DFT results

[r2SCAN] PbInGaF6 (P312): 6s-projected electron count per Pb site in the occupied bands = 1.9, occupied Pb 6s band center relative to the valence band maximum = -5.61 eV, 6p-projected electron count per Pb site in the occupied bands = 0.6, occupied Pb 6p band center relative to the valence band maximum = -4.32 eV, 5s-projected electron count per In site in the occupied bands = 1.9, occupied In 5s band center relative to the valence band maximum = -0.95 eV
[r2SCAN] MoFe2GaN (P4/mmm): 4d-projected electron count per Mo site in the occupied bands = 5.2, occupied Mo 4d band center relative to the Fermi level = -3.08 eV, 3d-projected electron count per Fe site in the occupied bands = 6.7, occupied Fe 3d band center relative to the Fermi level = -2.64 eV, 4s-projected electron count per Ga site in the occupied bands = 1.2, occupied Ga 4s band center relative to the Fermi level = -7.75 eV